Computed values

| formula | space group | system | functional | remark | result |
|---|---|---|---|---|---|
| Si(100)-(2×1) with one OH and one H coadsorbed on each dimer in a non-alternating arrangement along the row | - | surface Si atom (bonded to O and 3 Si; 1.5 Å below the surface's top heavy atom; one of 4 alike) | r²SCAN on r²SCAN+rVV10 geometries | - | ground-state Bader charge of Si 0.89 e; final-state Bader charge of Si, including the core-hole charge -0.27 e |
| hydroxylated (001) surface of anatase TiO$_2$ with 4.7 terminal OH groups per nm² | - | Si atom (bonded to N and 3 C) of intact adsorbed SiMe3(NMe2), coverage = 0.78/nm2 | r²SCAN on r²SCAN+rVV10 geometries | the real surface's full reconstruction is left out; at best metastable, as a reacted form is lower | ground-state Bader charge of Si 2.84 e; final-state Bader charge of Si, including the core-hole charge 2.05 e; increase in the adsorbate's Bader electron population with the core hole (an overestimate of the charge transfer) 0.13 |
| low quartz (SiO$_2$) | - | C$_{\mathrm{O}}$, charge -2, atom: Si with 3 O at 1.63 to 1.65 Å and 1 C at 1.78 Å, part of the defect | DFT (r2SCAN) | - | ground-state Bader charge of Si 3.11 e; Δq$_{Bader}$(Si) relative to the pristine bulk -0.12 e |
| amorphous Si2N2O with 1.7 NH2, 3.4 OH and 3.4 NH per nm² | - | surface Si atom (bonded to 4 N; 3.4 Å below the surface's top heavy atom) | r²SCAN on r²SCAN+rVV10 geometries | one small patch, and a learned potential made the glass; the surface is metastable, as it has a lower form | ground-state Bader charge of Si 3.07 e; final-state Bader charge of Si, including the core-hole charge 2.95 e |
| ZnGaInO$_4$ | P2/m | V$_{\mathrm{O}}$–Si$_{\mathrm{Ga}}$ pair, Ga and Zn ordered in rows, charge +1, on the O site with 2 Ga at 1.88 to 2.15 Å and 2 Zn at 1.97 Å, atom: Si with 4 O at 1.63 to 1.66 Å, part of the defect | DFT (r2SCAN) | the vacancy's electrons may be shared out unevenly | ground-state Bader charge of Si 3.20 e |
| NH$_2$/NH-terminated a-Si$_3$N$_4$ (4.3 NH$_2$ nm⁻², 4.3 NH nm⁻²) | - | surface Si atom (bonded to H and 3 N; 2.2 Å below the adsorbate-free surface's top heavy atom) beside reacted SiHMe3 (split into C3H9Si (on N) and H (on Si)), coverage = 0.86/nm2 | r²SCAN on r²SCAN+rVV10 geometries | one small patch, and a learned potential made the glass; the surface is metastable, as it has a lower form; other products may be lower | ground-state Bader charge of Si 2.98 e; final-state Bader charge of Si, including the core-hole charge 2.76 e |
| bare Rh(111) | - | Si atom (in C2H6NSi; bonded to N, and to 3 Rh of the surface) of reacted SiH3(NMe2) (split into C2H6NSi (on Rh) and 3 × H (on Rh)), coverage 1.01 per nm² | r²SCAN on r²SCAN+rVV10 geometries | other products may be lower | ground-state Bader charge of Si 1.83 e; final-state Bader charge of Si, including the core-hole charge 0.90 e; increase in the adsorbate's Bader electron population with the core hole (an overestimate of the charge transfer) 1.77 |
| zincblende SiGe | F$\bar{4}$3m | H$_{\mathrm{i}}$–V$_{\mathrm{Si}}$ pair, ordered alloy, charge state -3 | DFT (r2SCAN) | leaves out electrons in basins with no nucleus | average partial charge from Bader analysis of 4 silicon atoms 3.9 Å away from the defect center 0.32 e; Si Bader charge (one atom, 4.2 Å from the defect center) 0.32 e; average partial charge from Bader analysis of 2 silicon atoms 4.3 Å away from the defect center 0.32 e |